PET-OMat-S (machine-learned potential) gives a (010) slab of monoclinic BaCaFeN2 (C2/m) (9.9-Å-thick slab) (remark: not the ground state) a specific surface energy of 0.49 J/m². DFT (r2SCAN) predicts that a neutral Al vacancy (7-fold site) in YPd4Al3 (R-3m) (32-atom cell, from the pure elements) has an energy of formation of 2.34 eV. DFT-PBEsol predicts that RuRhPt2Al4 (P4mm) has a cell volume per atom of 13.7 Å³ per atom. WC gives a (110) slab of tetragonal MgRh2Al (P4/mmm) (10.6-Å-thick slab) (remark: doubtful: it includes the strain energy of another functional's geometry) a specific surface energy of 2.15 J/m². MACE-MPA-0 (machine-learned potential) predicts that a germanium substitutional on nickel (Ge_Ni) in tetragonal HfNi2Si2 (I4/mmm) (on 1 of 10 sublattice sites) has a substitution energy of 2.26 eV. optB86b-vdW+SOC gives a nickel substitutional on cobalt (Ni_Co) in rhombohedral Cr2CoGaO6 (R3) (25% Ni doping) a total spin moment per cell of 24.99 μB, a largest atomic spin magnetic moment of 2.771 μB and a maximum absolute site-resolved orbital moment m_orb of 0.108 μB. PET-MAD-S 1.6 (machine-learned potential) predicts that a (110) slab of cubic SrAgBi (F-43m) (7.5-Å-thick slab) has a specific surface energy of 0.60 J/m². DFT-PBEsol predicts that a (11-20) slab of rhombohedral HfZrAsP (R3m) (7.3-Å-thick slab) has a specific surface energy of 1.93 J/m².